Ca4Pt (I41/amd, tetragonal); r²SCAN; electronic density of states at the Fermi level N(E_F): 0.59 per eV per atom